DFT results

We ran optB88-vdW//rev-vdW-DF2 on Al(C2H5)2Cp adsorbed on Al/Cu-terminated θ-CuAl2(101) (remark: the same calculation in rev-vdW-DF2 missed its lab check) and found that its formation energy (against Al(C2H5)2Cp(g)) is -1.44 eV and its formation energy (against Al(s), CH4(g) and H2(g)) is 6.98 eV.
We ran ωB97M-V/SMD//B3LYP-D4 on the aqueous cleavage of the Si-N bond of Si(NH2)3-NH2 (a cluster model of silicon nitride) by HF (4 further explicit waters, etchant at 1 mol/L, associative path) (remark: this method missed its lab check) and found that its Gibbs energy of the reactant complex relative to the separated reactants (25 °C) is -2.4 kJ/mol, its Gibbs energy of the first transition state relative to the separated reactants (Si-F forms, 25 °C) is 12.0 kJ/mol, its Gibbs energy of the intermediate relative to the separated reactants (adduct, 25 °C) is -46.4 kJ/mol, its Gibbs energy of the second transition state relative to the separated reactants (Si-N breaks, 25 °C) is -28.5 kJ/mol and its Gibbs energy of the product complex relative to the separated reactants (25 °C) is -96.6 kJ/mol.
When AlN, layered hexagonal, buckling suppressed by constraint, cation-site dopants Zn (16.7%) and Hf (16.7%) (-3% biaxial strain relative to the wurtzite phase's (0001) plane, one Al32Zn8Hf8N48 SQS cell) is calculated with HSE06 on r²SCAN+rVV10 geometries (remark: not checked against measurements), the energy relative to the wurtzite film is 520.4 meV per formula unit.
When an In atom (bonded to 6 O at 2.07 to 2.61 Å) in amorphous In-Ga-Zn oxide (In:Ga:Zn = 4:1:1) (defect-free, quenched sample 5) is calculated with r²SCAN with semicore states (remark: such values missed their lab check, which had only other elements; a learned potential made the glass), the quadrupole coupling C_Q of ¹¹⁵In is -227 MHz.
When the band of the antisymmetric Si-F stretch of F bonded to Si (the higher in wavenumber of 2 such; one mode per cell) at the reacting site before the step F* + SiF3* → SiF4 (earlier: SiF4 dissociates at its bond to F) on bare Ir(111) (1.0 nm² cell) is calculated with PBEsol, the mean length of the stretching bonds is 1.595 Å.
We ran r2SCAN on a Zn atom (with a share of the trapped electrons; neighbours O at 1.96, 1.96 and 2.13 Å; nearest metal In at 2.61 Å; 4.0 Å from the defect) at interstitial H (charge -1; as a hydroxyl; nearest metals Zn at 2.3 Å, Zn at 2.3 Å, Zn at 2.5 Å, Zn at 2.5 Å and In at 2.6 Å) in amorphous In-Zn oxide (In:Zn = 1:5) (remark: not checked against measurements; a learned potential made the glass; it may ionize in a larger cell; metals trap two of the electrons, and in HSE06 such forms are almost never as stable as charge +1; without the cell's charged background, about 0.2 eV higher per unit of positive charge; with the core hole its sign may differ) and found that its initial-state Zn 1s binding-energy shift (relative to its element's mean in the defect-free film) is 0.75 eV and its initial-state Zn 1s binding-energy shift (relative to the same atom without the defect) is 0.53 eV.
We ran r2SCAN on an O atom (bonded to 3 In and 1 Zn; 3.38 Å from the defect) at an O vacancy (charge 0; the missing O was bonded to 1 In, 1 Ga and 2 Zn; nearest metals In at 1.7 Å, Zn at 1.9 Å, Zn at 2.2 Å, Ga at 2.6 Å and In at 3.6 Å) in amorphous InGaZnO_x (In/Ga/Zn molar ratio 3/2/1) (remark: not checked against measurements; a learned potential made the glass; includes a lasting rearrangement of the glass; with the core hole its sign may differ) and found that its initial-state O 1s binding-energy shift (relative to its element's mean in the defect-free film) is 0.06 eV and its initial-state O 1s binding-energy shift (relative to the same atom without the defect) is 0.03 eV.
We ran ωB97M-V//r²SCAN+rVV10 on the reaction Al(THF)2* + 3 F* → AlF3(THF)2(g) at the added Al atom (originally bonded to 5 F) on α-AlF3(01-12) plus one AlF3 unit (1.92 nm² supercell) (remark: not checked against measurements; a state may be metastable) and found that its desorption energy of the etch product is 3.59 eV.
When interstitial H in amorphous Al-Sn-Zn oxide (Al:Sn:Zn = 1:2:4) (Fermi level at the conduction band minimum, against ½H2) is calculated with DD-PBE0 (remark: a learned potential made the glass; not checked against measurements), the standard deviation over sites of the formation energy (charge +1) is 0.32 eV and the standard deviation over sites of the formation energy (charge -1, counting only the hydride at -1) is 0.40 eV.
We ran DD-PBE0 on HSE06 geometries on a nearest-neighbor Ga(Al)–C(Al) pair in α-Al2O3 (charge +2, spin 1/2, about C1 symmetry, nucleus: Al with 6 O at 1.86 to 2.02 Å, 2.02 Å from the atom with the most spin) and found that its quadrupole coupling eQVzz/h of ²⁷Al is 4.75 MHz and its net spin on the atom (in its Voronoi cell) is -0.005 electrons.
We ran RPBE ΔSCF on r²SCAN+rVV10 geometries on an I atom (in I3Ti; bonded to Ti, and to W of the surface) of reacted TiI4 (split into I3Ti (on W) and I (on W)) on bare W(110) surface (areal coverage of 0.88 per square nanometer) (remark: not checked against measurements; other products may be lower) and found that its core-level I 3d5/2 binding-energy shift (relative to I bonded to Ti in gaseous titanium tetraiodide, after adding the adsorbate-free surface's work function) is -1.56 eV.
When the reaction Ti(C6H6)* → Ti* + C6H6* on Si/Ti-terminated C54-TiSi2(131) (axes a < b < c) is calculated with rev-vdW-DF2 (remark: this method puts whole depositions too far uphill), the reaction energy (each species adsorbed separately) is 0.92 eV.